Calculated properties

Within RPBE//r2SCAN+rVV10, the ligand transfer O* + MoF6 → O-MoF5* + F*, which hands F to a top Hf atom (originally bonded to 5 O) on pristine amorphous HfO2 surface (1.19 nm² slab cell) (remark: not checked against measurements; a barrierless path may exist; a higher saddle may lie on the way; one patch of a glass that a learned potential made; the saddle may be that of another motion) is found to have an activation barrier (from the adsorbed state) of -0.08 eV, a transition-state energy (relative to the separated reactants) of -1.33 eV, a reverse barrier of 0.45 eV and an overall barrier (largest rise from any state to a later one) of 0.00 eV.

Hf on Al's site next to Mg on Al's site in wurtzite AlN in P63mc (in its lowest form at each charge) was studied in HSE (remark: not checked against measurements), where its relaxation volume (charge +1, Fermi level at the valence band top) equals 13.1 Å³, its relaxation volume (charge +1, Fermi level at the conduction band bottom) equals 20.1 Å³, its slope of the formation energy with tensile biaxial strain in the (001) plane (charge +1, Fermi level at the valence band top) equals -274 meV/%, its slope of the formation energy with tensile strain under uniaxial stress along [100] (charge +1, Fermi level at the valence band top, minimum over orientations) equals -98 meV/% and its slope of the formation energy with tensile strain under uniaxial stress along [100] (charge +1, Fermi level at the valence band top, maximum over orientations) equals -97 meV/%.

Within r2SCAN+rVV10, Hf(NMe2)4 adsorbed on bare diamond(100), with symmetric dimers (2×1) (coverage 0.99 per nm², intact) (remark: partly dissociated, with a bond stretched by over 18%; at best metastable, as a reacted form is lower in r2SCAN+rVV10) is found to have a net Bader charge on the adsorbate of 0.43 e and a vacuum level shift on adsorption of -1.22 eV.

Within r²SCAN, an O atom (bonded to 2 Ga and 1 Zn; 3.21 Å from the defect) at an O vacancy (charge 0; the missing O was bonded to 2 Ga and 1 Zn; nearest metals Ga at 1.4 Å, Ga at 1.7 Å, Zn at 2.3 Å, Ga at 3.1 Å and Ga at 3.1 Å) in Ga-Zn-O in the amorphous phase (Ga:Zn at. ratio 2:1) (remark: not checked against measurements; a learned potential made the glass; with the core hole its sign may differ) is found to have an initial-state O 1s binding-energy shift (relative to its element's mean in the defect-free film) of -0.68 eV and an initial-state O 1s binding-energy shift (relative to the same atom without the defect) of -0.15 eV.

the pre-reaction complex of the gas-phase ligand exchange SiH2(CH3)2 + BH3 → SiH3CH3 + BH2CH3 (2S+1 = 1) was studied in ωB97M-V//ωB97X-D3(BJ) (remark: not checked against measurements), where its enthalpy at 298 K relative to the separated reactants equals -58.1 kJ/mol.

Within G0W0@ωB97X-D3(BJ)//ωB97X-D3(BJ), gaseous Ni(dmamp)2 (name: bis(1-dimethylamino-2-methyl-2-propoxo)nickel) (remark: not checked against measurements) is found to have a binding energy of occupied level 7 (counted from the highest, with levels of like energy grouped) of 9.6 eV, a binding energy of occupied level 8 (counted from the highest, with levels of like energy grouped) of 9.6 eV, a binding energy of occupied level 9 (counted from the highest, with levels of like energy grouped) of 9.7 eV, a binding energy of occupied level 10 (counted from the highest, with levels of like energy grouped) of 11.0 eV, a binding energy of occupied level 11 (counted from the highest, with levels of like energy grouped) of 11.8 eV and a binding energy of occupied level 12 (counted from the highest, with levels of like energy grouped) of 12.0 eV.

Hafnium atoms randomly occupying aluminum lattice sites in Al in Fm-3m (c = 2.9/100 per lattice site) was studied in GGA-PBEsol, where its typical distance from Hf to the nearest Hf equals 4.48 Å, its typical distance from Hf to the nearest Al equals 2.84 Å and its typical distance from Al to the nearest Al equals 2.82 Å.

Within transition-state theory on RPBE//r2SCAN+rVV10, the reaction N2H4(g) → NH2* + NH2* (dissociative adsorption; NH2 goes to the N atom and NH2 to the In atom) at two top atoms that face each other across a trough (bare In and bare N) on clean InN(10-10) surface (in-plane supercell area 1.61 nm²) (remark: r2SCAN+rVV10 missed its lab check on barriers; a barrierless path may exist) is found to have a log10 of the rate of crossing the barrier in s⁻¹ (from the gas at 1 Torr, per free site, 550 °C) of -2.5, a log10 of the rate of crossing the barrier in s⁻¹ (from the gas at 1 Torr, per free site, 700 °C) of -1.7, a log10 of the rate constant of crossing the barrier in s⁻¹ (from the adsorbed state, 400 °C) of 1.4, a log10 of the rate constant of crossing the barrier in s⁻¹ (from the adsorbed state, 550 °C) of 3.8 and a log10 of the rate constant of crossing the barrier in s⁻¹ (from the adsorbed state, 700 °C) of 5.5.

Within RPBE on r2SCAN geometries, the recoil ejection of ZrBr2 from the surface of m-ZrO2(-111) surface, modified from bare by replacing O with 2 Br (5.3 nm⁻²) (ZrBr2 kicked as a whole normal to and out of the surface, 2 Zr-O and 2 Zr-Br bonds to the surface, Zr lying 1.93 Å below the top atom, 1.33 nm² lateral cell, 0 K) (remark: not checked against measurements) is found to have a frozen-atom removal energy (to take neutral ZrBr2 far away with every atom frozen) of 9.38 eV.

an unsupported (010) nanosheet comprising 6 cationic layers of orthorhombic Pca21-ZrO2 (Sr-doped in the outermost cation plane, 1 Zr replaced and 1 O removed per 2×1 cell of 54 Å², no adsorbates, polar axis c) was studied in r2SCAN+rVV10 (remark: not checked against measurements), where its mean change on doping in the bond vectors of cation layer 1 (counted from the face near the dopants) equals 0.74 Å, its mean change on doping in the bond vectors of cation layer 2 (counted from the face near the dopants) equals 0.19 Å, its mean change on doping in the bond vectors of cation layer 3 (counted from the face near the dopants) equals 0.06 Å, its mean change on doping in the bond vectors of cation layer 4 (counted from the face near the dopants) equals 0.03 Å, its mean change on doping in the bond vectors of cation layer 5 (counted from the face near the dopants) equals 0.01 Å and its mean change on doping in the bond vectors of cation layer 6 (counted from the face near the dopants) equals 0.01 Å.

An In atom (bonded to 5 O; 3.90 Å from the defect) at an O vacancy with one H 2.1 Å away (charge -1; as H on metal; the missing O was bonded to 1 Ga and 3 Zn; the metals nearest to the vacant site are Ga at 1.7 Å, Zn at 1.8 Å, Zn at 2.0 Å, Zn at 2.6 Å and Zn at 2.7 Å) in melt-quenched amorphous InGaZnO4 (quench rate 270 K/ps) was studied in HSE06 on r2SCAN geometries (remark: such values missed their lab check, which had only other elements; a learned potential made the glass; it may ionize in a larger cell; metals trap two of the electrons, and in HSE06 such forms are almost never as stable as charge +1; includes a lasting rearrangement of the glass; the sign means little, as η is near 1), where its quadrupole coupling C_Q of ¹¹⁵In equals -249 MHz.

An ordered monolayer of the carboxylic acid C13H23F3O2 (R-COOH → RCOO* + H*, R = 12,12,12-trifluorododecyl, H* on a surface anion) on bare wurtzite ZnO(10-10) was studied in optB88-vdW on rev-vdW-DF2 geometries (remark: not checked against measurements; a small difference, which magnifies errors), where its reaction energy per added molecule (on going from 2.39 to 2.98 per nm², negative if favourable) equals -4.1 eV and its reaction energy per added molecule (on going from 2.98 to 3.98 per nm², negative if favourable) equals -2.8 eV.

a free-standing (010) film of 6 cation layers cut from non-polar orthorhombic (Pbcn) Hf0.5Zr0.5O2 (indexed on a 4.9 × 5.7 × 5.2 Å cell, Hf and Zr in alternate planes, with 1 H2O taken up on each face per 26 Å² cell) was studied in r2SCAN+rVV10 (remark: not checked against measurements; it may have no barrier to the lower form; sensitive to the arrangement of H; only metastable), where its magnitude of the difference between its faces' vacuum levels equals 0.53 eV.

Within rev-vdW-DF2//r2SCAN+rVV10, the reaction Ga(C2H5)2* + F* + C2H6(g) → Ga(C2H5)3* + HF(g) at a top Ga atom (originally bonded to 5 F) on a-GaF3 (1.39 nm² slab cell) (remark: not checked against measurements; a state may be metastable; one site of one small amorphous model) is found to have a reaction energy of the ligand's uptake of 1.46 eV.

aqueous-phase scission of the molybdenum–oxygen bond in MoO2(OH)-OMoO2OH (a molecular model for MoO3) by the OH⁻ ion (hydrolysis in 1 M etchant with 2 extra explicit solvent waters) was studied in PBE0-D3(BJ)/SMD//B3LYP-D4 (remark: this method missed its lab check; the change with temperature is unreliable; the metal has fewer neighbors than in many solids, so may react far more easily than its film; the metal may hold too few waters; ωB97M-V's barriers on metals are below measured ones; forms with a further bridge, which can be much lower, were left out), where its log10 of the Eyring rate per bond in s⁻¹ (80 °C, 1 mol/L of etchant) equals 7.4.

O_i defect in amorphous Ga-Zn oxide, cation ratio Ga:Zn = 1:2 (at a site where it rests at charge 0 as a peroxide ion, with O bonded to Zn at 1.97 Å, Ga at 2.21 Å, Zn at 2.24 Å, and O bonded to Zn at 1.93 Å, Zn at 2.00 Å) was studied in HSE06 (relaxed in HSE06) (remark: a learned potential made the glass; not checked against measurements, and a related check on crystals missed; the RPA puts such levels lower in energy; one site in one model; includes a lasting rearrangement of the glass), where its transition level below conduction band (0/-2) equals 1.54 eV.

Within PBEsol at r2SCAN's lattice, C on P's site next to P on In's site in zinc-blende InP in F-43m (charge +1, C3v symmetry, local vibrational mode: the 2nd highest of 8 found about its light atoms, 2-fold degenerate) (remark: further local modes may be missing) is found to have a harmonic wavenumber (64-site cell, one k-point) of 444 cm-1.

A surface Cu atom (bonded to 9 Cu, and to I and In of the adsorbate; level with the adsorbate-free surface's top heavy atom) beside reacted InI3 (split into In (on Cu) and 3 × I (on Cu)) on bare Cu(111) (coverage 1.14 per nm²) was studied in r2SCAN ΔSCF on r2SCAN+rVV10 geometries (remark: its lab check passed, but had no case like this; other products may be lower), where its core-level Cu 2p3/2 binding energy (from the Fermi level, calibrated to one measured line) equals 932.82 eV, its core-level Cu 2p3/2 binding-energy shift (relative to the substrate's own line) equals 0.02 eV, its initial-state part of the Cu 2p3/2 shift (relative to the substrate's own line) equals -0.12 eV and its final-state (screening) part of the Cu 2p3/2 shift (relative to the substrate's own line) equals 0.14 eV.

An F atom (in C5HF6O2, which has no bond to the surface; bonded to C; one of 6 alike) of reacted hexafluoroacetylacetone (enol) (split into C5HF6O2 (with no bond to the surface) and H (on N)) on β-Si3N4(0001) with 6.0 NH2 and 6.0 NH per nm² (coverage 0.67 per nm²) was studied in PBEsol ΔSCF on r2SCAN+rVV10 geometries (remark: not checked against measurements; other products may be lower), where its core-level F 1s binding-energy shift (relative to F bonded to C in gaseous Hhfac, a mean over 6 such atoms) equals -2.46 eV.

The reaction H2O → OH* + H* (dissociative adsorption) on m-WO3(001) (clean) (in-plane supercell area 1.08 nm²) was studied in transition-state theory on RPBE//r2SCAN+rVV10 (remark: r2SCAN+rVV10 missed its lab check on barriers), where its log10 of the rate constant of crossing the barrier in s⁻¹ (from the adsorbed state, 400 °C) equals 3.7.

A V_Al-Ga_Al pair in θ-Al2O3 in C2/m (charge -2, spin 1/2, on the Al site with 4 O at a mean 1.77 Å and the Al site with 4 O at a mean 1.77 Å, about C1 symmetry, nucleus: Al with 6 O at 1.81 to 2.09 Å, part of the defect, 6.33 Å from the atom with the most spin) was studied in HSE, where its quadrupole coupling eQVzz/h of ²⁷Al equals -11.4 MHz, its field-gradient asymmetry η equals 0.56 and its net spin on the atom (in its Voronoi cell) equals 0.000 electrons.

Within r2SCAN+rVV10, Ge(100)-(2×1), with one H on each dimer atom, after replacing 1.6 H per nm² by Br (1.28 nm² cell) (remark: from a provisional projection) is found to have a mean ICOHP of the intact back bonds to Ge before the modification (surface Ge bonded to 1 Br of the added atoms) of -5.08 eV and a mean ICOHP of the intact back bonds to Ge after the modification (surface Ge bonded to 1 Br of the added atoms) of -5.02 eV.

SiFI3 adsorbed on Si/Ti-terminated C54-TiSi2(131) (axes a < b < c) was studied in rev-vdW-DF2 (remark: an adsorbate has partly split; close to its periodic image, so may depend on the cell's size; some starts fell apart, so it may be short-lived), where its zero-point energy change on adsorption equals -0.02 eV, its net Bader charge on the adsorbate equals -0.91 e, its work function change on adsorption (one adsorbate per 1.11 nm²) equals 0.60 eV and its highest harmonic wavenumber of the adsorbate equals 481 cm-1.

Within r2SCAN molecular dynamics, the recoil ejection of Nb from the surface of bare (100) face of Nb (primary knock-on atom: outermost Nb with 9 Nb–Nb bonds to the surface, 7.7 eV along the outward normal, 0.87 nm² simulation cell, 0 K, one trajectory) is found to have a magnetic moment within the Nb's atomic spheres (at 14.4 fs) of 1.61 μB, a magnetic moment within the Nb's atomic spheres (at 26.64 fs) of 2.42 μB, a magnetic moment within the Nb's atomic spheres (at 43.04 fs) of 2.86 μB, a magnetic moment within the Nb's atomic spheres (at 62.16 fs) of 3.10 μB, a magnetic moment within the Nb's atomic spheres (at 80.99 fs) of 3.24 μB and a magnetic moment within the Nb's atomic spheres (at 108.39 fs) of 3.32 μB.

Within B2GP-PLYP-D3(BJ)//ωB97X-D3(BJ), the gas-phase ion-pair formation e⁻ + Sn(hmds)(OH) → Sn(hmds)⁺ + OH⁻ + e⁻ (hmds: bis(trimethylsilyl)amido) (remark: not checked against measurements) is found to have a thermochemical threshold energy at 0 K of 7.92 eV.

Within RPBE, a single Ge adatom on bare TiN(111), ending in Ti (remark: the same calculation in r2SCAN+rVV10 missed its lab check on barriers; the program warned about an electronic state; the slab's magnetism may be an artefact) is found to have a hopping diffusion barrier in the easiest direction of 0.218 eV.

A vacancy of Si in Si2N2O in Cmc21 (in its lowest form at each charge) was studied in HSE (remark: a doubtful state; the supercell may bias an open shell's anisotropy; not checked against measurements), where its transition level above the valence band top at a hydrostatic volume change of -1.5% (+1/0) equals 1.238 eV, its transition level above the valence band top at a hydrostatic volume change of +1.5% (+1/0) equals 1.228 eV, its transition level above the valence band top at -2% biaxial strain in the (001) plane (+1/0) equals 1.309 eV, its transition level above the valence band top at +2% biaxial strain in the (001) plane (+1/0) equals 1.239 eV, its transition level above the valence band top at -1% strain under uniaxial stress along [100] (+1/0) equals 1.265 eV and its transition level above the valence band top at +1% strain under uniaxial stress along [100] (+1/0) equals 1.194 eV.

Within r²SCAN, an O atom (bonded to 4 In; 2.70 Å from the defect) at an O vacancy (charge +2; the missing O was bonded to 4 In; nearest metals In at 2.4 Å, In at 2.4 Å, In at 2.4 Å, In at 2.5 Å and In at 3.1 Å) in amorphous In2O3 (remark: not checked against measurements; a learned potential made the glass; without the cell's charged background, about 0.2 eV higher per unit of positive charge; with the core hole its sign may differ) is found to have an initial-state O 1s binding-energy shift (relative to its element's mean in the defect-free film) of 0.21 eV and an initial-state O 1s binding-energy shift (relative to the same atom without the defect) of 0.23 eV.

the reaction Rh(EtCp)(chd)* → Rh(cyclo[CH2CHCHCHCHCH])(EtCp)* + H* on Rh(211) precovered with 7.3 CO per nm² (1.78 nm² cell, chd: 1,3-cyclohexadiene) was studied in harmonic transition-state theory on RPBE//rev-vdW-DF2 (remark: the barrier may be far too high, as the path may not begin at the reactant's lowest pose; the barrier may be too low, as DFT didn't follow the whole path; may be too fast, as any rise to the separated fragments isn't counted; the reactant is unbound in this method, so this means little), where its log10 of the forward rate constant in s⁻¹ (200 °C) equals -8.3, its log10 of the forward rate constant in s⁻¹ (300 °C) equals -4.6 and its log10 of the forward rate constant in s⁻¹ (400 °C) equals -1.9.

A substitutional vanadium impurity at the Hf site in hafnon (HfSiO4) (charge -1, spin 1, about Cs symmetry, nucleus: Si with 4 O at 1.62 to 1.63 Å, 2.85 Å from the atom with the most spin) was studied in PBEsol on HSE06 geometries (remark: the isotropic part lacks core polarization), where its isotropic ²⁹Si hyperfine coupling a equals -0.98 MHz and its axial ²⁹Si hyperfine coupling b (A∥ = a + 2b) equals -0.66 MHz.

Within r2SCAN-D4//ωB97X-D3(BJ), the gas-phase dissociative electron attachment e⁻ + GaMe2(iPr-amd) → GaMe2 + iPr-amd⁻ (iPr-amd: N,N'-diisopropylacetamidinato) (remark: not checked against measurements) is found to have a thermochemical threshold energy at 0 K of 2.30 eV.

Within r²SCAN, interstitial Pd at the Frank partial of interstitial type in Si in Fd-3m (Burgers vector 1/3⟨111⟩, line along ⟨110⟩, fault plane (111), core structure: 5/7 ring, with every atom fourfold, one defect per 15.4 Å of line) (remark: this method missed its lab check) is found to have a binding energy to the dislocation (positive if they attract, charge 0) of 1.04 eV.